DFT results

| Formula | Space group | Method | Real part of the relative permittivity at 633 nm | Optical dielectric constant (imaginary part, 633 nm) |
|---|---|---|---|---|
| hexagonal Y3Mg3PdAu2 | P-62m | r2SCAN | -7.8 | 19 |
| monoclinic Zr2Cu7 | C2/m | r2SCAN | -7.0 | 17 |
| rhombohedral Ba2PdGaAl6 | R-3m | r2SCAN | 7.5 | 27 |
| NaCuTeSe3 | P21/m | r²SCAN+rVV10 | 15 | 17 |
| tetragonal CaHfNi4Si4 | P4/mmm | r2SCAN | -2.4 | 10 |
| NiPdPt4 | P4/mmm | r2SCAN | -20 | 21 |
| trigonal W2Al | P-3m1 | r2SCAN | 12 | 16 |
| tetragonal CaLa2Cu3 | P4/mmm | r2SCAN | -1.3 | 11 |
| cubic VCrMnSi | F-43m | r2SCAN | 22 | 23 |
| orthorhombic SrSn2Te4 | Cmcm | r²SCAN+rVV10 | 10 | 15 |
| ScHf2ZrP4 | P2/m | r2SCAN | 1.5 | 8.0 |
| hexagonal ScCo3Ge2 | P6/mmm | r2SCAN | -3.1 | 20 |
| tetragonal LaSc2In2 | P4/mbm | r2SCAN | -1.4 | 20 |
| tetragonal Ni5PdSbTe2 | I4mm | r2SCAN | -7.4 | 12 |
| La3Ru2Ag | P4/mmm | r2SCAN | 2.6 | 22 |
| Ba2Pd4ZnSn3 | P-4m2 | r2SCAN | -7.7 | 13 |